Formula  Space group  System  Method  Result
2H-silicon carbide  No. 186  tin dopant on a silicon site (SnSi), 1 out of 24  mBJ  median optical transition energy 8.176 eV
ordered Hf0.25Zr0.25Ti0.5S2  No. 10  -  rev-vdW-DF2  median optical transition energy 2.145 eV
zincblende scandium nitride  -  -  HLE17  median optical transition energy 5.587 eV
CuAgHgSiSe2Te2  Aem2  -  TASK  median optical transition energy 4.295 eV
Ca3TeC3  No. 187  -  DFT-PBEsol  median optical transition energy 4.351 eV
Sn2MgO3  Pmn21  -  DFT-PBEsol  median optical transition energy 3.412 eV
IrAsSe  No. 198  -  AM05  median optical transition energy 3.739 eV
Sr2GeAs2  No. 14  -  DFT-PBEsol  median optical transition energy 2.682 eV
zinc silicate-II  -  -  DFT-r2SCAN  median optical transition energy 11.63 eV
Na6S2O9  No. 139  selenium dopant on an oxygen site (SeO) (6-fold site), 1 out of 18  DFT-PBEsol  median optical transition energy 9.859 eV
PbTi3O7  No. 11  -  r2SCAN0  median optical transition energy 8.621 eV
Li10CuAgO8  No. 12  -  DFT-r2SCAN  median optical transition energy 4.287 eV; mixing energy relative to Li5CuO4 and Li5AgO4 in the C2/m structure 3.448 meV atom⁻¹